First-principles data

With r²SCAN, we obtain for tetragonal Hf$_{2}$Pt$_{2}$InBi (space group I-42d, #122) an electrons per atom (filled shells, Hf 5d) of 2.9, a band centre from the valence band top (filled shells, Hf 5d) of -2.50 eV, an electrons per atom (filled shells, Pt 5d) of 8.8, a band centre from the valence band top (filled shells, Pt 5d) of -4.05 eV, an electrons per atom (filled shells, In 5s) of 1.2 and a band centre from the valence band top (filled shells, In 5s) of -6.07 eV.
With r²SCAN, we obtain for tetragonal Mo$_{5}$B$_{2}$As (space group I4/mcm, #140) an electrons per atom (filled shells, As 4p) of 3.4 and a band centre from the Fermi level (filled shells, As 4p) of -5.71 eV.
With r²SCAN, we obtain for CaGa4Al2 (space group Cmcm) an electrons per atom (filled shells, Ga 4s) of 1.0, a band centre from the Fermi level (filled shells, Ga 4s) of -7.05 eV, an electrons per atom (filled shells, Ga 4p) of 2.4, a band centre from the Fermi level (filled shells, Ga 4p) of -3.51 eV, an electrons per atom (filled shells, Al 3p) of 2.0 and a band centre from the Fermi level (filled shells, Al 3p) of -3.71 eV.
With r2SCAN+rVV10, we obtain for monoclinic C$_{6}$H$_{5}$FN$_{2}$O$_{4}$ (space group Pc, #7) an electrons per atom (filled shells, C 2p) of 2.1, a band centre from the valence band top (filled shells, C 2p) of -6.09 eV, an electrons per atom (filled shells, H 1s) of 0.5, a band centre from the valence band top (filled shells, H 1s) of -6.56 eV, an electrons per atom (filled shells, O 2p) of 4.6 and a band centre from the valence band top (filled shells, O 2p) of -3.75 eV.